Simulation summary

Within r²SCAN, NaCo2GaSe4 [I-42m] is found to have a density of 4.58 g/cm³ and a cohesive energy of 3.55 eV/atom.
LiVI3 [R-3] was studied in r2SCAN+rVV10, where its density equals 4.89 g/cm³, its energy above competing phases equals 39 meV/atom and its cohesive energy equals 3.20 eV/atom.
Within r²SCAN, anti-K2NiF4-type Ca4As2O is found to have a density of 3.42 g/cm³, an energy above competing phases of -69 meV/atom and a cohesive energy of 4.37 eV/atom.
anti-Ruddlesden-Popper Sr4Sb2O [I4/mmm] was studied in r²SCAN, where its density equals 4.72 g/cm³, its energy above competing phases equals -84 meV/atom and its cohesive energy equals 3.98 eV/atom.
Within r²SCAN, Fe4NiP [P-3m1] is found to have a density of 7.73 g/cm³, an energy above competing phases of 101 meV/atom, a cohesive energy of 4.57 eV/atom and a states at Fermi level of 0.40 per eV per atom.
Within r²SCAN, KBaLaTiO5 [P4/nmm] is found to have a density of 5.16 g/cm³ and a cohesive energy of 5.92 eV/atom.
Mn2Fe2AlB4 [Immm] was studied in r²SCAN, where its density equals 6.16 g/cm³, its energy above competing phases equals 18 meV/atom, its cohesive energy equals 5.27 eV/atom and its states at Fermi level equals 0.31 per eV per atom.
Within r²SCAN, LaHo3S6 [P2_1/m] is found to have a density of 5.78 g/cm³ and an energy above competing phases of -12 meV/atom.
Within GGA-PBE, WOs [Cmcm] is found to have a density of 20.09 g/cm³, an energy above competing phases of 218 meV/atom, a cohesive energy of 8.22 eV/atom and a states at Fermi level of 0.85 per eV per atom.
BiCdO2I [Amm2] was studied in r2SCAN+D4, where its density equals 7.37 g/cm³.
Within r2SCAN+U, Sr2Fe2W2O11 [R32] is found to have a density of 4.62 g/cm³ and an energy above competing phases of 203 meV/atom.
Within GGA-PBE, RbRhSb [P4/nmm] is found to have a density of 4.88 g/cm³, an energy above competing phases of 11 meV/atom, a cohesive energy of 3.46 eV/atom and a states at Fermi level of 0.61 per eV per atom.
Within r²SCAN, Cu9O8 [Cmmm] is found to have a density of 6.27 g/cm³, an energy above competing phases of 43 meV/atom and a cohesive energy of 4.08 eV/atom.
Within r²SCAN, UTa4C2N3 [R-3m] is found to have a density of 14.82 g/cm³, an energy above competing phases of 129 meV/atom, a cohesive energy of 7.71 eV/atom and a states at Fermi level of 0.39 per eV per atom.
Cs2(N3)Br [P4/mbm] was studied in r2SCAN+rVV10, where its density equals 4.02 g/cm³, its energy above competing phases equals -7 meV/atom and its cohesive energy equals 3.77 eV/atom.
FeWCl5 [C2/m] was studied in r2SCAN+U+rVV10, where its density equals 4.25 g/cm³.
Within r²SCAN, Rb4BaS3 [Imm2] is found to have a density of 2.83 g/cm³, an energy above competing phases of 84 meV/atom and a cohesive energy of 3.17 eV/atom.
InGa4BiSb4 [I-4] was studied in r2SCAN+rVV10, where its density equals 5.99 g/cm³, its energy above competing phases equals 14 meV/atom and its cohesive energy equals 3.01 eV/atom.
HgSe6Br2 [C2/m] was studied in r2SCAN+rVV10, where its density equals 5.58 g/cm³, its energy above competing phases equals 24 meV/atom and its cohesive energy equals 2.37 eV/atom.
Within r²SCAN, Co2SiP [P2_1/c] is found to have a density of 6.50 g/cm³, an energy above competing phases of -24 meV/atom, a cohesive energy of 4.89 eV/atom and a states at Fermi level of 0.17 per eV per atom.
Within r²SCAN, monoclinic NiCo2Se4 [C2/m] is found to have a density of 7.00 g/cm³, an energy above competing phases of 53 meV/atom, a cohesive energy of 3.77 eV/atom and a states at Fermi level of 0.33 per eV per atom.
Within r²SCAN, MnRuIrGa [F-43m] is found to have a density of 12.82 g/cm³, an energy above competing phases of -30 meV/atom, a cohesive energy of 5.32 eV/atom and a states at Fermi level of 0.51 per eV per atom.
Y3Cu2Zn2P5 [R3m] was studied in r²SCAN, where its density equals 5.07 g/cm³, its energy above competing phases equals 1 meV/atom, its cohesive energy equals 4.41 eV/atom and its states at Fermi level equals 0.06 per eV per atom.
Within r²SCAN, EuScAl2O6 [Pmc2_1] is found to have a density of 5.82 g/cm³, an energy above competing phases of 57 meV/atom and a cohesive energy of 6.43 eV/atom.